Calculated properties

compound; space group; measured; functional; result
hexagonal Al2As3GaSi2; No. 186; -; r2SCAN+rVV10; "mass per unit volume 3.82 g cm⁻³; energy relative to competing phases 40 meV/atom; cohesive energy per atom 4.04 eV atom⁻¹"
orthorhombic Be2GeO4; No. 58; Be2GeO4 (R-3): density 3.868 g/cm³; DFT-r2SCAN; "mass per unit volume 4.61 g cm⁻³; energy relative to competing phases 107 meV/atom; cohesive energy per atom 5.65 eV atom⁻¹"
Sr2Bi2O5; Pnma; Sr2Bi2O5 (phase not stated): density 6.628 g/cm³ (from XRD lattice parameters); DFT-r2SCAN; "mass per unit volume 6.55 g cm⁻³; energy relative to competing phases -26 meV/atom; cohesive energy per atom 4.61 eV atom⁻¹"
trigonal B6CdHf2Mg2Pd; No. 156; -; DFT-r2SCAN; "mass per unit volume 7.97 g cm⁻³; energy relative to competing phases 76 meV/atom; cohesive energy per atom 5.50 eV atom⁻¹; DOS at EF 0.19 per eV per atom"
orthorhombic B2CoMn; No. 31; -; DFT-r2SCAN; "mass per unit volume 7.02 g cm⁻³; energy relative to competing phases 43 meV/atom; cohesive energy per atom 5.42 eV atom⁻¹; DOS at EF 0.27 per eV per atom"
triclinic As7In4Rb9; No. 2; -; r2SCAN+rVV10; "mass per unit volume 4.23 g cm⁻³; energy relative to competing phases 23 meV/atom; cohesive energy per atom 2.54 eV atom⁻¹"
orthorhombic antimony phosphide; No. 62; -; r2SCAN+rVV10; "mass per unit volume 5.06 g cm⁻³; energy relative to competing phases 81 meV/atom; cohesive energy per atom 3.09 eV atom⁻¹"
Y5Si3; P63/mcm; density 4.56 g/cm³ (X-ray); r2SCAN+rVV10; "mass per unit volume 4.47 g cm⁻³; energy relative to competing phases -53 meV/atom; cohesive energy per atom 5.32 eV atom⁻¹; DOS at EF 0.51 per eV per atom"
1T-molybdenum ditelluride; -; MoTe2 (hexagonal, P63/mmc): density 7.7 g/cm³ (298 K); vdW-DF3-opt2; "mass per unit volume 7.69 g cm⁻³; energy relative to competing phases 173 meV/atom; DOS at EF 0.36 per eV per atom"
BiMgAlS4; P4/nnc; -; DFT-r2SCAN; "mass per unit volume 4.01 g cm⁻³; energy relative to competing phases 175 meV/atom; cohesive energy per atom 3.69 eV atom⁻¹"
Ba15SrBi8Al8O48; R3m; -; DFT-r2SCAN; "mass per unit volume 7.31 g cm⁻³; energy relative to competing phases 82 meV/atom; cohesive energy per atom 5.10 eV atom⁻¹; DOS at EF 0.15 per eV per atom"
monoclinic C4Ca3MgO12; No. 4; -; DFT-r2SCAN; "mass per unit volume 2.74 g cm⁻³; cohesive energy per atom 5.97 eV atom⁻¹"
tetragonal AsGeTa; No. 129; -; DFT-PBEsol; "mass per unit volume 10.95 g cm⁻³; energy relative to competing phases -1 meV/atom; DOS at EF 0.28 per eV per atom"
cubic Cu4MnY; No. 216; -; DFT-r2SCAN; "mass per unit volume 7.40 g cm⁻³; energy relative to competing phases 32 meV/atom; cohesive energy per atom 3.98 eV atom⁻¹; DOS at EF 0.54 per eV per atom"
tetragonal Ge2LiN4Zn; No. 82; -; r2SCAN+rVV10; "mass per unit volume 5.10 g cm⁻³; energy relative to competing phases 206 meV/atom; cohesive energy per atom 4.07 eV atom⁻¹; DOS at EF 0.33 per eV per atom"
cubic HfN3Sc3; No. 217; -; DFT-r2SCAN; "mass per unit volume 6.39 g cm⁻³; energy relative to competing phases 48 meV/atom; cohesive energy per atom 6.52 eV atom⁻¹; DOS at EF 0.37 per eV per atom"